DFT results

Compound  Case  Functional  Remark  Result
bare W(110)  reaction MoCl5 → MoCl5* (between the inhibitors) at a full inhibitor layer of pinacolborane (bound by HBpin → BC6H12O2* + ½ H2; 2.7 per nm²), 1.48 nm² cell, gas at 10 Pa  transition-state theory on rev-vdW-DF2//r2SCAN+rVV10  not checked against measurements; each molecule is taken to wait as the bound ion; from a constrained structure, not a true saddle; the adsorbed precursor is ionized, so this holds only at about one per cell; the inhibitors move aside, over an unknown barrier; the top may be a constrained point on the way into the layer; with estimated vibrations  common logarithm of the forward reaction rate coefficient (per second, from the adsorbed state) at 400 °C 2.3
ZnO(0001) (wurtzite, hydroxylated, bridging OH 5.6/nm²)  reaction HfCl4 → HfCl3* + Cl* at a full inhibitor layer of butanethiol (bound by BuSH + OH* → C4H9S* + H2O; 5.5 per nm²), less one molecule per cell,, A = 1.44 nm², P = 10 Pa  transition-state theory on rev-vdW-DF2//r2SCAN+rVV10  not checked against measurements; from a constrained structure, not a true saddle; the polar slab has an unscreened field; the top may be a constrained point on the way into the layer; the top of the way in, as none of the reaction's own was located; with estimated vibrations  common logarithm of the forward reaction rate coefficient (per second, from the adsorbed state) at 250 °C 2.3
clean copper (111) surface  reaction Ru(tmm)(CO)3 → Ru(tmm)(CO)2* + CO* (Ru(tmm)(CO)3 = tricarbonyl(trimethylenemethane)ruthenium) at a full inhibitor layer of 1,3-dimethylimidazol-2-ylidene (bound by IMe → C5H7N2* + ½ H2; 3.4 per nm²), less one molecule per cell,, A = 1.48 nm², P = 10 Pa  transition-state theory on rev-vdW-DF2//r2SCAN+rVV10  not checked against measurements; the inhibitors move aside, over an unknown barrier; with estimated vibrations  common logarithm of the forward reaction rate coefficient (per second, from the adsorbed state) at 250 °C 0.5; decadic logarithm of the reverse reaction rate constant, k in s⁻¹, at 250 °C 6.3; log10 of the forward rate per site in s⁻¹ at 250 °C, ignoring the reverse reaction -9.9
amorphous SiO2 with 4.1 OH per nm² after the reaction O-H* + CoCp2 → O-Co(C5H5)* + CpH  reaction Co(C5H5)* + H2 → CoH(C5H5)* + H* (with that H on an atom that held the fragment), A = 1.45 nm², P = 10 Pa  transition-state theory on rev-vdW-DF2//r2SCAN+rVV10  not checked against measurements; a spin crossing wasn't calculated; an unconfirmed saddle; one patch of a glass that a learned potential made; the precursor's own reaction is doubtful; the slab has a lower form; with estimated vibrations  common logarithm of the forward reaction rate coefficient (per second, from the adsorbed state) at 250 °C 2.1
clean ruthenium (0001) surface  reaction HfCp2Me2 → Hf(C5H5)Me2* + C5H5* (HfCp2Me2 = bis(cyclopentadienyl)dimethylhafnium) at a full inhibitor layer of acetic acid (bound by AcOH → C2H3O2* + ½ H2; 7.6 per nm²), less one molecule per cell,, A = 1.57 nm², P = 10 Pa  transition-state theory on optB88-vdW//r2SCAN+rVV10  not checked against measurements; a surface atom is drawn up, over an unknown barrier; from a constrained structure, not a true saddle; its electronic state is in doubt; with estimated vibrations  common logarithm of the forward reaction rate coefficient (per second, from the adsorbed state) at 250 °C -45.2
Si0.5Ge0.5(100), with OH on each dimer's Si and H on its Ge, on alternate sides of the row  reaction O-[C3H9Si]* + MoCl5 → O-MoCl4* + [C3H9Si]Cl at a full inhibitor layer of (dimethylamino)trimethylsilane (bound by SiMe3(NMe2) + H* → SiC3H9* + C2H7N; 3.3 per nm²), less one molecule per cell,, 1.22 nm² cell, gas at 10 Pa  transition-state theory on rev-vdW-DF2//r2SCAN+rVV10  not checked against measurements; an electron may have moved between the precursor and the surface; one random arrangement of the alloy; with estimated vibrations  common logarithm of the forward reaction rate coefficient (per second, from the adsorbed state) at 400 °C -5.2
amorphous HfO2 surface bearing 6.7 OH groups per nm²  reaction Hf(NMe2)4 → HfC8H24N4(H)* (in which the surface's O-H bond parts, with what it took from the surface in brackets; Hf(NMe2)4 = tetrakis(dimethylamido)hafnium) at a full inhibitor layer of FC6H4NH2 (bound by FC6H4NH2 + OH* → C6H5NF* + H2O; 3.3 per nm²), less one molecule per cell,, A = 1.19 nm², P = 10 Pa  transition-state theory on HSE06-D3(BJ)//r2SCAN+rVV10  not checked against measurements; from a constrained structure, not a true saddle; one patch of a glass that a learned potential made; with estimated vibrations  common logarithm of the forward reaction rate coefficient (per second, from the adsorbed state) at 250 °C 8.6
amorphous Si3N4 with 4.3 NH2 and 4.3 NH per nm², carrying the product of Ru(PhEt)(Et-chd) → Ru(PhEt)* + Et-chd  reaction Ru(PhEt)* + H2 → RuH(PhEt·H)*, A = 1.16 nm², P = 10 Pa  transition-state theory on rev-vdW-DF2//r2SCAN+rVV10  not checked against measurements; a lower path may exist; a spin crossing wasn't calculated; includes a rearrangement of the surface; its edge-sharing tetrahedra may be unusually reactive; its electronic state is in doubt; one patch of a glass that a learned potential made; the precursor's own reaction is doubtful; the reference surface relaxed to a lower form; the slab has a lower form; the surface rearranged as it relaxed  common logarithm of the forward reaction rate coefficient (per second, from the adsorbed state) at 250 °C 8.9
hydroxyl-covered hexagonal La2O3(0001) (OH coverage 10.0 nm⁻²)  reaction O-H* + Hf(NMe2)4 → O-Hf(NMe2)3* + HNMe2 (Hf(NMe2)4 = tetrakis(dimethylamido)hafnium) at a full inhibitor layer of butanethiol (bound by BuSH + OH* → C4H9S* + H2O; 5.8 per nm²), A = 1.20 nm², P = 10 Pa  transition-state theory on rev-vdW-DF2//r2SCAN+rVV10  not checked against measurements; from a constrained structure, not a true saddle; the slab has a lower form; the surface has many forms, and lower ones may exist; with estimated vibrations  common logarithm of the forward reaction rate coefficient (per second, from the adsorbed state) at 250 °C -102.5
wz-CoO(0001) with 5.7 bridging OH nm⁻², as a model of the native oxide on cobalt  reaction Ru(tmm)(CO)3 → C7H5O3Ru* + H* (by C-H scission, and then H2O leaves to the gas; Ru(tmm)(CO)3 = tricarbonyl(trimethylenemethane)ruthenium) at a full inhibitor layer of butanethiol (bound by BuSH + OH* → C4H9S* + H2O; 5.7 per nm²), less one molecule per cell,, A = 1.40 nm², P = 10 Pa  transition-state theory on HSE06-D3(BJ)//r2SCAN+rVV10  not checked against measurements; from a constrained structure, not a true saddle; the highest top is that of the by-product's leaving; the true top may be higher; with estimated vibrations  common logarithm of the forward reaction rate coefficient (per second, from the adsorbed state) at 250 °C -21.8
amorphous Al2O3 surface bearing 7.2 OH groups per nm²  reaction [C6H6N]* + GaCl3 → Cl* + [C6H6N]GaCl2 at a full inhibitor layer of aniline (bound by aniline + OH* → C6H6N* + H2O; 4.5 per nm²), less one molecule per cell,, A = 1.11 nm², P = 10 Pa  transition-state theory on optB88-vdW//r2SCAN+rVV10  not checked against measurements; from a constrained structure, not a true saddle; one patch of a glass that a learned potential made; the slab has a lower form; with estimated vibrations  common logarithm of the forward reaction rate coefficient (per second, from the adsorbed state) at 250 °C 3.9
bare cubic TaN(100), distorted  reaction [C6H5N]H* + MoO2Cl2 → [C6H5N]MoO2Cl* + HCl at a full inhibitor layer of aniline (bound by aniline → C6H6N* + ½ H2; 3.9 per nm²), A = 1.54 nm², P = 10 Pa  transition-state theory on rev-vdW-DF2//r2SCAN+rVV10  not checked against measurements; from a constrained structure, not a true saddle; its electronic state is in doubt; the adsorbed precursor is ionized, so this holds only at about one per cell; the ideal slab's distortion is peculiar to this cell; with estimated vibrations  common logarithm of the forward reaction rate coefficient (per second, from the adsorbed state) at 400 °C -10.3
amorphous WO3 with 4.1 OH per nm² (a model of tungsten's native oxide), carrying the product of O-H* + Ru(dmbd)(CO)3 → O-Ru(CO)3(dmbd·H)*  reaction Ru(CO)3(dmbd·H)* + H2 → RuH(CO)3(dmbd·H)* + H* (with that H on an atom that held the fragment), A = 1.46 nm², P = 10 Pa  transition-state theory on HSE06-D3(BJ)//r2SCAN+rVV10  not checked against measurements; an unconfirmed saddle; one patch of a glass that a learned potential made; with estimated vibrations  common logarithm of the forward reaction rate coefficient (per second, from the adsorbed state) at 250 °C 0.7
clean TiN(100)  reaction Mo(CO)6 → Mo(CO)5* + CO* at a full inhibitor layer of pyrrole (bound by pyrrole → C4H4N* + ½ H2; 3.9 per nm²), A = 1.78 nm², P = 10 Pa  transition-state theory on rev-vdW-DF2//r2SCAN+rVV10  not checked against measurements; from a constrained structure, not a true saddle; the inhibitors move aside, over an unknown barrier; with estimated vibrations  common logarithm of the forward reaction rate coefficient (per second, from the adsorbed state) at 250 °C -9.3
clean tungsten-terminated WC(0001)  reaction Ru(tmm)(CO)3 → Ru(tmm)(CO)2* + CO* (Ru(tmm)(CO)3 = tricarbonyl(trimethylenemethane)ruthenium), A = 0.88 nm², P = 10 Pa  transition-state theory on optB88-vdW//r2SCAN+rVV10  r2SCAN+rVV10 missed its lab check on sticking probabilities; a lower path may exist; the adsorbed molecule has a nearly broken bond  common logarithm of the forward reaction rate coefficient (per second, from the adsorbed state) at 250 °C 9.8
amorphous MoO3 with 4.1 OH per nm² (a model of molybdenum's native oxide), carrying the product of Ru(dmbd)(CO)3 → Ru(dmbd)(CO)2* + CO  reaction Ru(dmbd)(CO)2* + H2 → RuH(CO)2(dmbd·H)*, A = 1.46 nm², P = 10 Pa  transition-state theory on rev-vdW-DF2//r2SCAN+rVV10  not checked against measurements; from a constrained structure, not a true saddle; its electronic state is in doubt; one patch of a glass that a learned potential made; the precursor's own reaction is doubtful; with estimated vibrations  common logarithm of the forward reaction rate coefficient (per second, from the adsorbed state) at 250 °C 7.2
amorphous Ta2O5 surface bearing 4.7 OH groups per nm²  reaction O-H* + Ru(EtCp)(dmpd) → O-Ru(dmpd)* + EtCpH (Ru(EtCp)(dmpd) = (2,4-dimethylpentadienyl)(ethylcyclopentadienyl)ruthenium), A = 1.27 nm², P = 10 Pa  transition-state theory on optB88-vdW//r2SCAN+rVV10  r2SCAN+rVV10 missed its lab check on sticking probabilities; one patch of a glass that a learned potential made; the saddle may be that of another motion; the slab has a lower form  common logarithm of the forward reaction rate coefficient (per second, from the adsorbed state) at 250 °C 0.1
bare Pt(111)  reaction HfCl4 → HfCl3* + Cl* at a full inhibitor layer of butylphosphonic acid (bound by BuPO3H2 → PC4H10O3* + ½ H2; 4.8 per nm²), 1.67 nm² cell, gas at 10 Pa  transition-state theory on rev-vdW-DF2//r2SCAN+rVV10  not checked against measurements; from a constrained structure, not a true saddle; the inhibitors move aside, over an unknown barrier; with estimated vibrations  common logarithm of the forward reaction rate coefficient (per second, from the adsorbed state) at 250 °C -10.8